Computed values

Within DFT-r2SCAN, KAg2YF6 [R3] is found to have a number of 2p electrons per fluorine atom in filled states of 5.7 and a VBM-referenced center of mass of the occupied F 2p partial DOS of -3.45 eV. Fr2TlBr4 [I4/mmm] was studied in r2SCAN+rVV10, where its number of 6s electrons per thallium atom in filled states equals 1.5, its centre of gravity of the occupied Tl 6s states with respect to the Fermi energy equals -5.33 eV, its number of 6p electrons per thallium atom in filled states equals 1.3, its number of 4p electrons per bromine atom in filled states equals 5.5 and its centre of gravity of the occupied Br 4p states with respect to the Fermi energy equals -2.41 eV. Within DFT-r2SCAN, alpha-ZnP2 [P43212] is found to have a number of 3d electrons per zinc atom in filled states of 10, a VBM-referenced center of mass of the occupied Zn 3d partial DOS of -6.73 eV, a number of 3p electrons per phosphorus atom in filled states of 3.8 and a VBM-referenced center of mass of the occupied P 3p partial DOS of -3.49 eV. Within DFT-r2SCAN, Cu2RhSe2S [C2/m] is found to have a number of 3d electrons per copper atom in filled states of 9.7, a centre of gravity of the occupied Cu 3d states with respect to the Fermi energy of -2.79 eV, a number of 4d electrons per rhodium atom in filled states of 8.0, a centre of gravity of the occupied Rh 4d states with respect to the Fermi energy of -2.91 eV, a number of 4p electrons per selenium atom in filled states of 4.5 and a centre of gravity of the occupied Se 4p states with respect to the Fermi energy of -3.86 eV. Ca2InSn [P4/mmm] was studied in DFT-r2SCAN, where its number of 5s electrons per indium atom in filled states equals 1.6, its centre of gravity of the occupied In 5s states with respect to the Fermi energy equals -5.34 eV, its number of 5p electrons per indium atom in filled states equals 2.6, its centre of gravity of the occupied In 5p states with respect to the Fermi energy equals -1.74 eV, its number of 5s electrons per tin atom in filled states equals 1.7 and its centre of gravity of the occupied Sn 5s states with respect to the Fermi energy equals -7.34 eV. Within DFT-r2SCAN, Sr2Mo2N5 [Pmm2] is found to have a number of 4d electrons per molybdenum atom in filled states of 4.0, a centre of gravity of the occupied Mo 4d states with respect to the Fermi energy of -5.05 eV, a number of 2p electrons per nitrogen atom in filled states of 4.2 and a centre of gravity of the occupied N 2p states with respect to the Fermi energy of -4.01 eV. TlCaZrF7 [Cmcm] was studied in DFT-r2SCAN, where its number of 2p electrons per fluorine atom in filled states equals 5.6 and its VBM-referenced center of mass of the occupied F 2p partial DOS equals -2.26 eV. Within r2SCAN+rVV10, C9H11Cl2NO2 [C2/m] is found to have a number of 2p electrons per carbon atom in filled states of 2.7, a VBM-referenced center of mass of the occupied C 2p partial DOS of -4.95 eV, a number of 1s electrons per hydrogen atom in filled states of 0.7, a VBM-referenced center of mass of the occupied H 1s partial DOS of -5.00 eV, a number of 2p electrons per oxygen atom in filled states of 4.5 and a VBM-referenced center of mass of the occupied O 2p partial DOS of -3.01 eV. Within r2SCAN+rVV10, Ba6As2IBr3 [C2/m] is found to have a number of 5p electrons per iodine atom in filled states of 5.7, a centre of gravity of the occupied I 5p states with respect to the Fermi energy of -5.76 eV, a number of 4p electrons per bromine atom in filled states of 5.8 and a centre of gravity of the occupied Br 4p states with respect to the Fermi energy of -6.11 eV. YAl [Pbcm] was studied in DFT-r2SCAN, where its number of 4d electrons per yttrium atom in filled states equals 2.1, its centre of gravity of the occupied Y 4d states with respect to the Fermi energy equals -1.60 eV, its number of 3p electrons per aluminum atom in filled states equals 2.4 and its centre of gravity of the occupied Al 3p states with respect to the Fermi energy equals -2.27 eV. C6H10CoN2O8 [C2/c] was studied in r2SCAN+U+rVV10, where its number of 2p electrons per carbon atom in filled states equals 2.1, its VBM-referenced center of mass of the occupied C 2p partial DOS equals -5.62 eV, its number of 2p electrons per oxygen atom in filled states equals 4.9 and its VBM-referenced center of mass of the occupied O 2p partial DOS equals -3.89 eV. Within DFT-r2SCAN, SrNiSi [P21/c] is found to have a number of 3d electrons per nickel atom in filled states of 9.0, a centre of gravity of the occupied Ni 3d states with respect to the Fermi energy of -2.14 eV, a number of 3p electrons per silicon atom in filled states of 3.5 and a centre of gravity of the occupied Si 3p states with respect to the Fermi energy of -2.56 eV. Within DFT-r2SCAN, RbLaTe2O8 [C2/c] is found to have a number of 5s electrons per tellurium atom in filled states of 0.7, a VBM-referenced center of mass of the occupied Te 5s partial DOS of -9.32 eV, a number of 5p electrons per tellurium atom in filled states of 1.3, a VBM-referenced center of mass of the occupied Te 5p partial DOS of -5.09 eV, a number of 2p electrons per oxygen atom in filled states of 4.9 and a VBM-referenced center of mass of the occupied O 2p partial DOS of -2.02 eV. Within r2SCAN+rVV10, GaSnI2Cl [Cmcm] is found to have a number of 5p electrons per iodine atom in filled states of 5.2, a VBM-referenced center of mass of the occupied I 5p partial DOS of -2.22 eV, a number of 3p electrons per chlorine atom in filled states of 5.4 and a VBM-referenced center of mass of the occupied Cl 3p partial DOS of -3.48 eV. Within r2SCAN+rVV10, Ba4PdP2 [I-42d] is found to have a number of 5p electrons per barium atom in filled states of 6.0, a VBM-referenced center of mass of the occupied Ba 5p partial DOS of -13.16 eV, a number of 4d electrons per palladium atom in filled states of 9.7, a VBM-referenced center of mass of the occupied Pd 4d partial DOS of -1.90 eV, a number of 3p electrons per phosphorus atom in filled states of 4.9 and a VBM-referenced center of mass of the occupied P 3p partial DOS of -0.93 eV. Within DFT-r2SCAN, Au3In2Sn2 [C2/m] is found to have a number of 5d electrons per gold atom in filled states of 9.6, a centre of gravity of the occupied Au 5d states with respect to the Fermi energy of -5.10 eV, a number of 5s electrons per indium atom in filled states of 1.4, a centre of gravity of the occupied In 5s states with respect to the Fermi energy of -5.26 eV, a number of 5p electrons per indium atom in filled states of 2.0 and a centre of gravity of the occupied In 5p states with respect to the Fermi energy of -3.16 eV. YRu2Ga2B [P4/mmm] was studied in DFT-r2SCAN, where its number of 4p electrons per gallium atom in filled states equals 2.2, its centre of gravity of the occupied Ga 4p states with respect to the Fermi energy equals -3.30 eV, its number of 2p electrons per boron atom in filled states equals 2.3 and its centre of gravity of the occupied B 2p states with respect to the Fermi energy equals -3.97 eV. Within DFT-r2SCAN, La3Pt6Ga2 [Im-3m] is found to have a number of 5d electrons per lanthanum atom in filled states of 2.1, a centre of gravity of the occupied La 5d states with respect to the Fermi energy of -2.96 eV, a number of 4f electrons per lanthanum atom in filled states of 0.2, a centre of gravity of the occupied La 4f states with respect to the Fermi energy of -2.74 eV, a number of 5d electrons per platinum atom in filled states of 8.9 and a centre of gravity of the occupied Pt 5d states with respect to the Fermi energy of -3.61 eV. Sc2MgCu [P4/mmm] was studied in DFT-r2SCAN, where its number of 3d electrons per scandium atom in filled states equals 2.0, its centre of gravity of the occupied Sc 3d states with respect to the Fermi energy equals -1.56 eV, its number of 3d electrons per copper atom in filled states equals 9.7 and its centre of gravity of the occupied Cu 3d states with respect to the Fermi energy equals -3.49 eV. Within DFT-r2SCAN, Ti2NbIr5 [Pbam] is found to have a number of 3d electrons per titanium atom in filled states of 2.8, a centre of gravity of the occupied Ti 3d states with respect to the Fermi energy of -2.79 eV, a number of 4d electrons per niobium atom in filled states of 4.1, a centre of gravity of the occupied Nb 4d states with respect to the Fermi energy of -3.38 eV, a number of 5d electrons per iridium atom in filled states of 7.9 and a centre of gravity of the occupied Ir 5d states with respect to the Fermi energy of -3.44 eV. MoRh5Ga4 [P4/mmm] was studied in DFT-r2SCAN, where its number of 4p electrons per gallium atom in filled states equals 2.1 and its centre of gravity of the occupied Ga 4p states with respect to the Fermi energy equals -4.78 eV. K2SnSi6O15 [P-1] was studied in DFT-r2SCAN, where its number of 3p electrons per silicon atom in filled states equals 0.9, its VBM-referenced center of mass of the occupied Si 3p partial DOS equals -4.67 eV, its number of 2p electrons per oxygen atom in filled states equals 5.2 and its VBM-referenced center of mass of the occupied O 2p partial DOS equals -2.73 eV. Lu3AlO6 [R-3] was studied in DFT-r2SCAN, where its number of 2p electrons per oxygen atom in filled states equals 5.0 and its VBM-referenced center of mass of the occupied O 2p partial DOS equals -2.15 eV. CaMnNiGe2 [I-4m2] was studied in DFT-r2SCAN, where its number of 4p electrons per germanium atom in filled states equals 3.5 and its centre of gravity of the occupied Ge 4p states with respect to the Fermi energy equals -3.06 eV. Ba2(HF2)(PF6)F2 [P-1] was studied in DFT-r2SCAN, where its number of 2p electrons per fluorine atom in filled states equals 5.7 and its VBM-referenced center of mass of the occupied F 2p partial DOS equals -2.89 eV. C6H6ClN [P21/c] was studied in r2SCAN+rVV10, where its number of 2p electrons per carbon atom in filled states equals 2.9, its VBM-referenced center of mass of the occupied C 2p partial DOS equals -4.56 eV, its number of 1s electrons per hydrogen atom in filled states equals 0.7, its VBM-referenced center of mass of the occupied H 1s partial DOS equals -5.54 eV, its number of 2p electrons per nitrogen atom in filled states equals 3.6 and its VBM-referenced center of mass of the occupied N 2p partial DOS equals -2.94 eV. Within r2SCAN+U, La3NpO4Cl4 [P4mm] is found to have a number of 5f electrons per neptunium atom in filled states of 4.2, a VBM-referenced center of mass of the occupied Np 5f partial DOS of -0.38 eV, a number of 2p electrons per oxygen atom in filled states of 4.7, a VBM-referenced center of mass of the occupied O 2p partial DOS of -3.82 eV, a number of 3p electrons per chlorine atom in filled states of 5.4 and a VBM-referenced center of mass of the occupied Cl 3p partial DOS of -4.55 eV. Within DFT-r2SCAN, BaCuMgSe3 [Cmcm] is found to have a number of 5p electrons per barium atom in filled states of 6.0, a centre of gravity of the occupied Ba 5p states with respect to the Fermi energy of -12.62 eV, a number of 3d electrons per copper atom in filled states of 9.6, a centre of gravity of the occupied Cu 3d states with respect to the Fermi energy of -2.25 eV, a number of 4p electrons per selenium atom in filled states of 5.2 and a centre of gravity of the occupied Se 4p states with respect to the Fermi energy of -2.17 eV. GaCrF5 [C2/c] was studied in r2SCAN+U, where its number of 4s electrons per gallium atom in filled states equals 0.4, its VBM-referenced center of mass of the occupied Ga 4s partial DOS equals -9.65 eV, its number of 4p electrons per gallium atom in filled states equals 0.5, its VBM-referenced center of mass of the occupied Ga 4p partial DOS equals -7.36 eV, its number of 3d electrons per chromium atom in filled states equals 4.3 and its VBM-referenced center of mass of the occupied Cr 3d partial DOS equals -1.32 eV. C8H8Br2N2OSTe [P-1] was studied in r2SCAN+rVV10, where its number of 3p electrons per sulfur atom in filled states equals 2.7, its VBM-referenced center of mass of the occupied S 3p partial DOS equals -4.90 eV, its number of 4p electrons per bromine atom in filled states equals 5.0 and its VBM-referenced center of mass of the occupied Br 4p partial DOS equals -2.82 eV. Within DFT-r2SCAN, Ba4Mg3H14 [P-62m] is found to have a number of 5p electrons per barium atom in filled states of 6.0, a VBM-referenced center of mass of the occupied Ba 5p partial DOS of -11.86 eV, a number of 1s electrons per hydrogen atom in filled states of 1.6 and a VBM-referenced center of mass of the occupied H 1s partial DOS of -1.70 eV. LaNiIn4 [Pmma] was studied in DFT-r2SCAN, where its number of 5s electrons per indium atom in filled states equals 1.1, its centre of gravity of the occupied In 5s states with respect to the Fermi energy equals -5.85 eV, its number of 5p electrons per indium atom in filled states equals 2.0 and its centre of gravity of the occupied In 5p states with respect to the Fermi energy equals -3.40 eV.